formula & system & method & remark & surface–adsorbate O–Mo bond length [Å] \\
\hline
fluorinated wurtzite ZnO(10-10) slab, 11.9 F per nm² & surface O atom (bonded to Mo of the adsorbate; 1.0 Å above the adsorbate-free surface's top heavy atom) beside reacted MoF6 (split into F5MoO (with O from the slab, on Zn) and F (on Zn)), coverage 0.75 per nm² & r²SCAN+rVV10 & the surface is metastable, as it has a lower form; other products may be lower & 1.66 \\